Calculated properties

crystal, space group, case, theory, result, measured
Ni9 O10 Zn1, P-1, (10-3) surface plane, r2SCAN+U, specific surface energy 1.1 J/m2, -
Mn2 Mo1 P12, C2/c, -, HSE06, calculated direct band gap 1.15 eV, -
Co2 Fe1 Sn2, Pmma, "(001) surface plane, slab: large", r2SCAN, ΔE_ads(H2O) at the r²SCAN level -0.37 eV; ΔE_ads(NH3) at the r²SCAN level -0.65 eV; H2O adsorption energy minus NH3 adsorption energy with the r2SCAN meta-GGA functional 0.279 eV, -
gamma-orthorhombic elemental boron, -, -, r2SCAN, E_f 0.0 eV per atom, B (amorphous): formation enthalpy 0.9 kcal/mol (298 K)
Cd1 Ge1 In2 N4, Pmn2_1, -, r2SCAN+rVV10, shear modulus μ 63 GPa; Young's modulus E 167 GPa, -
Cu6 Ga3 Zn1, P2_1/m, -, r2SCAN, shear modulus μ 53 GPa; Young's modulus E 140 GPa, -
Ag1 Ca1 Mg1, Pnma, -, r2SCAN+rVV10, density ρ 3.89 g/cm3; E_compound − E_competing phases -18 meV per atom; atomization energy per atom 2.65 eV per atom; total DOS at the Fermi energy 0.49 per eV per atom, -
ZnSc2O4 spinel, -, -, HSE06, net magnetization 0.0 μB per atom, -